Computed values

Mg4La2PtAg (Amm2), (010) surface, 8.8 Å film by rMGGAC → WF 3.13 eV